crystal	system	theory	remark	result
amorphous Ga-Zn oxide (Ga:Zn = 5:1)	Zn atom (bonded to 4 O; to 5 O without the defect; 2.36 Å from the defect) at an O vacancy (charge +2; the missing O was bonded to 3 Ga and 1 Zn; nearest metals Ga at 1.9 Å, Zn at 2.4 Å, Ga at 2.4 Å, Ga at 2.5 Å and Ga at 3.2 Å)	HSE06 on r2SCAN geometries	such values missed their lab check; a learned potential made the glass	⁶⁷Zn quadrupole coupling C_Q (eQV_zz/h) -28.2 MHz
glassy ZrSiO4	reaction Si-O + H2O → Si-OH + H-O of one molecule with one Si-O bond, attack at Si with 4 O nearest neighbors, breaking a typical 1.64 Å bond to O, which has 1 Si and 2 Zr neighbors and bond angles of 113° and 132° with that bond	rev-vdW-DF2 on r2SCAN+rVV10 geometries	the same calculation in r2SCAN+rVV10 missed its lab check on reaction energies; a learned potential made the glass; other bonds change too; the search is unsure in glasses with a metal	reaction energy ΔE referenced to the isolated molecule and the bare glass, negative if favorable 0.23 eV
amorphous In-Ga oxide (In:Ga = 1:1)	In atom (bonded to 5 O; to 6 O without the defect; 3.88 Å from the defect) at interstitial H (charge -1; as H on metal; nearest metals Ga at 1.7 Å, In at 2.0 Å, In at 2.7 Å, Ga at 3.0 Å and In at 3.6 Å)	HSE06 on r2SCAN geometries	such values missed their lab check, which had only other elements; a learned potential made the glass; usually not the lowest form at this charge	nuclear quadrupole interaction constant C_Q(¹¹⁵In) 147 MHz
Ti-doped antipolar orthorhombic Pbca ZrO2 with 6.25% of the cation sites occupied by Ti	-3% biaxial strain relative to the polar phase's (111) plane, lowest-energy orientation for this phase, one Zr30Ti2O64 SQS cell	r2SCAN+rVV10	-	mean net Bader charge of Ti 2.35 e; mean net Bader charge of Zr 2.68 e; mean net Bader charge of O -1.33 e